DFT results

- Rh (space group Fm-3m), Mg on Rh's site at the coherent twin boundary on (111): RPBE on r2SCAN geometries (remark: not checked against measurements) E_seg at the site nearest the fault plane, negative for binding -0.083 eV, segregation energy at the lowest-energy site near the fault (negative = bound) -0.069 eV
- amorphous multicomponent oxide with In, Ga and Zn cations in a mole ratio of 4:1:1, O atom (bonded to 3 In and 1 Zn; 2.64 Å from the defect) at interstitial H (charge -1; as a hydroxyl; nearest metals Zn at 2.3 Å, In at 2.5 Å, In at 2.6 Å, In at 2.6 Å and In at 2.8 Å): HSE06 on r2SCAN geometries (remark: such values missed their lab check; a learned potential made the glass; it may ionize in a larger cell; metals trap two of the electrons, and in HSE06 such forms are almost never as stable as charge +1) C_Q(¹⁷O) 3.31 MHz
- aqueous Si-Si cleavage reaction between HF and the Si(SiH₃)₂(OH)-SiH₃ cluster model of silicon, 1 further explicit water, etchant at 1 mol/L, associative path: LC-ωPBE-D3(BJ)/SMD//B3LYP-D4 (remark: this method missed its lab check; the change with temperature is unreliable; a lower path may exist) per-bond log10 TST rate (rate in s⁻¹) for 1 M etchant at T = 80 °C -12.5
- amorphous multicomponent oxide with In, Ga and Zn cations in a mole ratio of 2:3:1, O atom (neighbours Ga at 2.01 Å (which has 5 O), Ga at 2.02 Å (5 O), In at 2.10 Å (4 O), In at 2.25 Å (5 O); 3.41 Å from the defect) at an O vacancy (charge +1; the missing O was bonded to 1 In, 1 Ga and 1 Zn; nearest metals Ga at 1.7 Å, Zn at 2.0 Å, In at 2.1 Å, In at 3.2 Å and Zn at 3.5 Å): LAK on r2SCAN geometries (remark: not checked against measurements; a learned potential made the glass; this form is never the stable one in HSE06) isotropic hyperfine interaction constant of the ¹⁷O nucleus -49.2 MHz, smallest-magnitude principal value of the ¹⁷O hyperfine tensor -39.8 MHz, ¹⁷O hyperfine coupling A_yy (intermediate-magnitude principal value) -39.9 MHz, largest-magnitude principal component of the oxygen-17 hyperfine interaction -68.0 MHz
- amorphous Ga-Zn mixed oxide with a molar Ga-to-Zn ratio of 5:1, Ga atom (bonded to 6 O; to 5 O without the defect; 3.56 Å from the defect) at interstitial H (charge -1; as H on metal; nearest metals Ga at 1.5 Å, Ga at 2.0 Å, Ga at 3.2 Å, Zn at 3.3 Å and Ga at 3.6 Å): HSE06 on r2SCAN geometries (remark: such values missed their lab check; a learned potential made the glass; usually not the lowest form at this charge; includes a lasting rearrangement of the glass) NQCC C_Q for Ga-71 19.1 MHz
- gas-phase dissociative ionization e⁻ + HCOOMe → O2CH + CH3⁺ + 2 e⁻, parent molecule: methyl formate: r2SCAN-D4//ωB97X-D3(BJ) 0 K thermochemical threshold energy 13.50 eV
- Si (space group Fd-3m), hafnium on a silicon site at a coherent twin boundary (CTB) on (111), q = 0, with respect to the same defect in the bulk: PBEsol on rescaled r2SCAN geometries (VASP) (remark: not checked against measurements; a lower structure may be missing) site energy at 1.2 Å from the fault center (hexagonal stacking) -0.041 eV, segregation energy in a cubic-stacked layer 2.0 Å from the fault centre -0.731 eV
- AlAs, hydrogen interstitial defect, charge state -1, free-carrier scattering neglected: PBEsol (partly with r2SCAN force constants) + T-matrix and Boltzmann transport (remark: the same calculation in r2SCAN missed its lab check on dopants that give free carriers; the defect's scattering is probably a little low) n_defect for a 10% reduction in κ_L at 300 K 5e+18 cm⁻³, n_defect for a 50% reduction in κ_L at 300 K 7.7e+19 cm⁻³
- amorphous SiO₂ with 4.1×10¹⁴ OH/cm², reaction O-H* + RuCp2 → O-Ru(C5H5)* + CpH (RuCp2 = bis(cyclopentadienyl)ruthenium) at a full inhibitor layer of trimethoxy(propyl)silane (bound by Si(nPr)(OMe)3 + H* → SiC5H13O2* + CH4O; 2.8 per nm²), surface cell area 1.45 nm², p = 10 Pa: transition-state theory on rev-vdW-DF2//r2SCAN+rVV10 (remark: not checked against measurements; from a constrained structure, not a true saddle; one patch of a glass that a learned potential made; the slab has a lower form; with estimated vibrations) log10 of the rate constant from the adsorbed state in s⁻¹ at 250 °C -42.8
- dissociative ionization of gaseous Sr(O₂CH) by electron impact yielding Sr⁺ + O₂CH + 2 e⁻: B2GP-PLYP-D3(BJ)//ωB97X-D3(BJ) (remark: not checked against measurements) 0 K thermochemical threshold energy 10.51 eV
- a-HfO₂/a-InGa₃Zn₂O₈ stack, O atom (bonded to 4 Hf at 2.11 to 2.33 Å; 6.0 Å into the amorphous HfO2 from the interface) in a stack: PBEsol ΔSCF on HSE06 geometries (remark: atoms' shifts narrowly missed their lab check; one small model of the interface; includes this model's interface dipole) core-level shift (CLS) of O 1s from its mean binding energy at interior sites of the amorphous InGa₃Zn₂O₈ -0.97 eV, initial-state contribution to the O 1s core-level shift relative to the mean line inside the amorphous InGa₃Zn₂O₈ -0.97 eV, O 1s binding-energy shift due to final-state effects (reference: average line inside the amorphous InGa₃Zn₂O₈ film) 0.00 eV
- hydrogen-passivated silicon (001) surface with 2×1 periodicity, reaction SiCl2(g) + H* → SiHCl2* (insertion in a surface bond) at a surface Ge atom next to Ge, 2.36 nm² surface cell: transition-state theory on rev-vdW-DF2//r2SCAN+rVV10 (remark: not checked against measurements) log10 of the rate in s⁻¹ per unoccupied site for gas-phase reactant at 1 Torr crossing the barrier at 400 °C 0.5, log10 of the rate in s⁻¹ per unoccupied site for gas-phase reactant at 1 Torr crossing the barrier at 600 °C 0.8, log10 of the rate in s⁻¹ per unoccupied site for gas-phase reactant at 1 Torr crossing the barrier at 800 °C 1.1, log10 of the rate in s⁻¹ per unoccupied site for gas-phase reactant at 1 Torr crossing the barrier at 1000 °C 1.3, log10(k/s⁻¹) from the adsorbed state at 400 °C 8.0, log10(k/s⁻¹) from the adsorbed state at 600 °C 9.1
- wet-etch step in which aqueous H₂O₂ breaks the Zr-O bond of the ZrO₂ cluster model Zr(OH)₃-OZr(OH)₃ while keeping its own O-O bond, microsolvated by 3 extra waters, 1 mol/L etchant, metal binds the entering ligand first: LC-ωPBE-D3(BJ)/SMD//B3LYP-D4 (remark: this method missed its lab check; the change with temperature is unreliable; the metal has fewer neighbors than in many solids, so may react far more easily than its film; the metal may hold too few waters; ωB97M-V's barriers on metals are below measured ones; forms with a further bridge, which can be much lower, were left out) per-bond log10 TST rate (rate in s⁻¹) for 1 M etchant at T = 80 °C 3.7
- amorphous Ga-Zn mixed oxide with a molar Ga-to-Zn ratio of 1:5, Zn atom (bonded to 4 O at 1.94 to 2.06 Å), defect-free quenched configuration #2: r2SCAN with semicore states (remark: such values missed their lab check; a learned potential made the glass) nuclear quadrupole coupling constant C_Q of ⁶⁷Zn 30.4 MHz
- amorphous In-Zn mixed oxide with a molar In-to-Zn ratio of 1:1, O atom (neighbours In at 2.15 Å (which has 5 O), In at 2.21 Å (6 O), In at 2.26 Å (6 O), In at 2.45 Å (5 O)), defect-free quenched configuration #2: r2SCAN ΔSCF (remark: not checked against measurements; a learned potential made the glass) core-electron binding energy shift ΔCEBE of O 1s from the O mean in the defect-free film -0.19 eV
- α-Al₂O₃, substitutional phosphorus on the oxygen site, neutral defect, S = 1/2, concentration 1 × 10²⁰ cm⁻³, directionally averaged: HSE06 (partly with r2SCAN force constants) + T-matrix and Boltzmann transport (remark: the same calculation in r2SCAN missed its lab check; leaves out scattering by the defect's spin or reorientation) phonon thermal conductivity k_ph at 300 K for a Casimir length of 20 nm 10.3 W/(m·K), phonon thermal conductivity k_ph at 300 K for a Casimir length of 100 nm 16.0 W/(m·K), phonon thermal conductivity k_ph at 300 K for a Casimir length of 1000 nm 23.3 W/(m·K)
- splitting of CH₃N(C)CH₂C(CH)O* into co-products CH₃N(C)CH₂CO* and CH* on the (111) face of nickel: RPBE//rev-vdW-DF2 (remark: not checked against measurements) reaction energy relative to isolated adsorbed species, without coadsorbate interactions -0.09 eV
- 4H-SiC, substitutional manganese on the silicon site, 4H polytype, charge -1, spin 2, on the quasi-cubic site of Si, about Cs symmetry, nucleus: Si with 4 C at 1.87 to 1.90 Å, 3.05 Å from the atom with the most spin: r2SCAN on HSE06 geometries (remark: the isotropic part lacks core polarization) isotropic ²⁹Si hyperfine parameter A_iso -6.72 MHz, anisotropic HF interaction constant b for ²⁹Si (defined by A∥ = a + 2b) -0.79 MHz
- gas-phase reaction ZnF(OH) → Zn(OH) + F: r2SCAN-D4//PBE0-D3(BJ) bond strength as the dissociation enthalpy at T = 298 K 506.9 kJ/mol
- Ce-doped o-HfO₂ (Pca2₁) at 12.5% cation substitution with clustered dopants, unstressed Hf₂₈Ce₄O₆₄ supercell, single-domain, long axis labelled 1, positive 3 along the polarization relative to the fluorite parent phase: HSE06 (remark: not checked against measurements) C44 92 GPa, C55 79 GPa, C66 119 GPa
- Hg₃Tl (space group Pm-3m): PBEsol + Boltzmann transport with electron-phonon scattering (remark: the same calculation in r2SCAN missed its lab check) intrinsic (phonon-limited) resistivity ρ at 295 K 21.5 μΩ cm, carrier mean free path of the electrons at 295 K, as the ρλ product over the electron-phonon resistivity 6.01 nm
- slab model of the cubic HfO₂ (110) surface (Fm-3m, free-standing, 3 cation layers), bare slab, symmetry preserved: HSE06 on r2SCAN+rVV10 geometries (remark: not checked against measurements) E_rel of the parent crystal (reference: bulk monoclinic P21/c) 237.2 meV per cation
- the reaction SiHCH3* → CH3* + SiH* on W(110): rev-vdW-DF2 (remark: this method missed its lab check) reaction barrier measured from the adsorbed reactant 1.08 eV
- amorphous InGaZnO4 with 6.9 OH per nm², surface Zn atom (bonded to 4 O; 1.9 Å below the adsorbate-free surface's top heavy atom) beside reacted TaCl5 (split into Cl4Ta (on In and O) and Cl (on Ga)), coverage 0.86 per nm²: r2SCAN+rVV10 (remark: one small patch, and a learned potential made the glass; the surface is metastable, as it has a lower form; other products may be lower) length of the shortest zinc–oxygen bond 1.90 Å, max. Zn-O bond distance 2.14 Å
- layered hexagonal (held flat) GaN with Zn on 25% of the cation sites and Ti on 25% of the cation sites, stress-free, one quasi-random Ga24Zn12Ti12N48 cell: r2SCAN+rVV10 V/N_cation 22.38 Å³, unit-cell c/a ratio 1.349
- NbPtSi (space group Pnma), r2SCAN-relaxed structure, b < a < c: r2SCAN with spin–orbit coupling + Boltzmann transport with a constant mean free path (remark: the same calculation in r2SCAN missed its lab check) normal Hall coefficient at 295 K (low field along a, negative for n-type conduction) -2.32 ×10⁻¹⁰ m³/C, low-field Hall coefficient R_0 for H ∥ b at T = 295 K -8.37 ×10⁻¹⁰ m³/C, ordinary weak-field Hall coefficient at 295 K with the field along the c axis (negative for electron-like carriers) 1.22 ×10⁻¹⁰ m³/C, orientationally averaged weak-field ordinary Hall coefficient at 295 K -3.16 ×10⁻¹⁰ m³/C
- uncovered (0001) face of ruthenium, Pt atom (in C9H15Pt; bonded to 8 C) of the adsorbed product of the step Pt(MeCp)Me3 → C9H15Pt* + H* (Pt(MeCp)Me3 dissociates at a C-H bond of the ring's methyl), 0.99 nm⁻² coverage: r2SCAN ΔSCF on r2SCAN+rVV10 geometries (remark: not checked against measurements; the product may have lower forms; a charge-transfer final state, so the main line may lie higher; less sure for a transition metal in a compound) core-level Pt 4f7/2 binding-energy shift (relative to Pt bonded to 8 C in gaseous Pt(MeCp)Me3, after adding the adsorbate-free surface's work function) -0.34 eV, final-state (screening) part of the Pt 4f7/2 shift (relative to Pt bonded to 8 C in gaseous Pt(MeCp)Me3, after adding the adsorbate-free surface's work function) -2.26 eV
- Si₃N₄ layer on the (001) surface of silicon, interstitial H (charge +1; 1.5 Å into the amorphous Si3N4 from the interface; nearest its centre are H at 0.0 Å, N at 1.0 Å and Si at 2.3 Å) in a stack: PBEsol on HSE06 geometries (remark: atoms' shifts narrowly missed their lab check; one small model of the interface) defect-induced initial-state ΔE_B(N 1s) for one atom at a distance of 3.4 Å from the defect center 0.49 eV, defect-induced initial-state ΔE_B(N 1s) for one atom at a distance of 3.5 Å from the defect center 0.61 eV, defect-induced initial-state ΔE_B(Si 2p) for one atom at a distance of 3.5 Å from the defect center 0.29 eV
- an O vacancy holding one H in amorphous In-Ga oxide (In:Ga = 1:1), Fermi level at the conduction band minimum, against ½O2 and ½H2: HSE06 (relaxed in HSE06) (remark: a learned potential made the glass; not checked against measurements; some of its traps are shallow in r2SCAN, and may ionise in a larger cell) standard deviation of the formation energy over sites, charge state -1 0.47 eV
- gas-phase dissociative ionization e⁻ + HfCl3(NEtMe) → HfCl3 + NEtMe⁺ (rearranged) + 2 e⁻: r2SCAN-D4//ωB97X-D3(BJ) (remark: not checked against measurements) 0 K thermochemical threshold energy 9.40 eV
- nitrided SiO2 on Si(110), Si dangling bond (backed by three Si, a centre of the Pb family) near the interface, 0.8 Å into the Si from interface 1: HSE06 (remark: one site in one model; shallow levels aren't counted) stable charge state at the Si VBM 1 e, stable charge state with the Fermi level at the conduction band minimum of Si -1 e
- Al(C2H5)Cl2 adsorbed on Al-terminated Al3Ta(110): rev-vdW-DF2 zero-point energy change on adsorption (ΔZPE) 0 eV, net QTAIM charge on the adsorbate -0.92 e, adsorbate-induced work function change, one adsorbate per 1.4 nm² 0.28 eV, largest harmonic frequency of the adsorbed species 2965 1/cm